Computed values

* tetragonal Zn$_2$SnSiP$_4$ [I$\bar{4}$]: r2SCAN meta-GGA dE_g/dP -11.9 meV/GPa, theoretical V(dE_g/dV) 0.98 eV, theoretical direct-gap volume deformation potential a$_V$ 1.32 eV, bulk modulus −V(∂P/∂V) 82.5 GPa
* tetragonal ScHfRuRh [P4mm]: r2SCAN meta-GGA density of states at the Fermi energy 0.28 per eV per atom
* tetragonal Sm$_4$Si$_2$O$_7$Se$_3$ [I4$_1$/amd]: r2SCAN meta-GGA V/N 16.0 Å³ per atom
* orthorhombic Cs$_8$As$_2$Se [Immm]: r²SCAN+rVV10 d$_{NN}$(Cs–Se) 3.57 Å, d$_{NN}$(Cs–As) 3.67 Å, Cs–Cs nearest-neighbor distance 3.70 Å
* trigonal SrZn$_2$As$_2$ [P$\bar{3}$m1]: HSE06 hybrid DFT theoretical direct band gap 1.15 eV, bandgap calculated with spin–orbit coupling (SOC) 1.06 eV
* Sr2AgAu3Sb4 [P-4m2]: r²SCAN+rVV10 plasma frequency ω$_p$ 4.14 eV, Fermi velocity v$_F$ (rms) 7.58 ×10⁵ m/s, ρλ 23.8 ×10⁻¹⁶ Ω m², smallest intraband plasma frequency 2.35 eV, maximum plasma frequency 4.78 eV, ρλ along the most favorable axis 18.2 ×10⁻¹⁶ Ω m²
* hexagonal TlNpO$_2$(CO$_3$) [P6$_3$/mmc]: r2SCAN meta-GGA electron density-of-states effective mass 24 m₀, CB effective density of states at room temperature 2.9e+21 cm⁻³, energy offset of the next same-spin conduction band 0.00 eV, m$_h$* (DOS) 29 m₀, VB effective density of states at room temperature 3.9e+21 cm⁻³, VB1–VB2 splitting in the spin channel of the VBM 0.00 eV
* orthorhombic KNpO$_3$ [Pnma]: r²SCAN+U V/N 15.9 Å³ per atom